Simulation summary

Within r2SCAN, Sc2TlInSe4 [P2/m] is found to have an energy of mixing from ScInSe2 and ScTlSe2 in the R-3m structure of 0.633 meV/atom.